Calculated properties

Compound, Space group, Method, Remark, E_form [eV atom⁻¹]
TiSe2, Fd-3m, DFT-r2SCAN, -, -1.29
LuSc5N6, P-3m1, DFT (LDA), -, -2.29
Mg2Mn5Se2Te5, R3m, SevenNet-0 (machine-learned potential), not the ground state, -0.41
Ni2CuGa4, I4/mmm, r2SCAN+rVV10, -, -0.22
MgRhCu2, I4/mmm, MACE-MPA-0 (machine-learned potential), doubtful: it relaxed to a cell whose proportions differ from the given one's by over 8%, -0.17
Ca2SrCl6, P-62m, r2SCAN+SOC, -, -2.72
Ca2AgGa, Fm-3m, r2SCAN+SOC, -, -0.37
Mn3FeNi2Ge2, Fmmm, DFT-r2SCAN, -, -0.18
AgInSn, I4mm, DFT-HSE06, -, 0.08
MgSc2O, R-3m, MACE-MPA-0 (machine-learned potential), -, -1.55
Rb2TeBrCl5, Cm, DFT-PBEsol, -, -1.32
Sn5Ge3Si2, Cm, PET-MAD-S 1.6 (machine-learned potential), -, 0.08
BaReN3, Cmcm, DFT-HSE06, -, -0.25
B6AsP3Sb2, P1, PET-OMat-S (machine-learned potential), -, -0.02
ZrPtAg, I4mm, DFT-r2SCAN, -, -0.70
CaHfTiPt2, I-4m2, r2SCAN+SOC, -, -0.91
Ta4Nb3W, P4/mmm, vdW-DF3-opt2, -, -0.02
HgZn2SSe2, P3m1, r2SCAN+D3(BJ)+SOC, -, -0.65
CaMg2Cd3, P4/mmm, DFT-PBEsol, -, -0.21
Sc2O, P63mc, DFT-r2SCAN, -, -2.09
V6WSn, Pm-3, GAM, -, -0.05
Mg5Se2Te3, I-4m2, vdW-DF-C09, -, -1.02
Rb2ZnCdOSe2, Cm, r2SCAN+D4, doubtful: it includes the strain energy of another functional's geometry, -1.22
Y2Hf2GeSi, P4mm, DFT-r2SCAN, -, -0.72
CsRb3S2, P-4m2, DFT-PBEsol, -, -1.04
AuAlS2, R-3m, DFT-PBEsol, -, -0.74
Cd4Mg2Se3STe2, C2, SevenNet-l3i5 (machine-learned potential), -, -0.75
Hf2Ru, P4/mmm, LDA+SOC, doubtful: it includes the strain energy of another functional's geometry, -0.50
Ti4IrCu, P4/mmm, DFT (LDA), -, -0.41
Ta2W2Cu, C2/m, PET-MAD-S 1.6 (machine-learned potential), -, 0.18
NaRbBi2Se4, C2, r2SCAN+D3(BJ)-ATM, doubtful: it includes the strain energy of another functional's geometry, -0.80
CaAgAsO4, Cmcm, optB88-vdW, -, -1.77